[DFT (r2SCAN)] cubic Y2O3, bismuth substitutional on yttrium, on the Y site with 6 O neighbours at a mean 2.28 Å, net spin 0 μB at charge 0 and 1 μB at charge -1 (remark: one charge is never the lowest (negative U)): total mass-weighted distortion ΔQ (0/-1) = 4.68 amu^½ Å, maximum displacement of any atom between the q = 0 and q = -1 geometries = 0.29 Å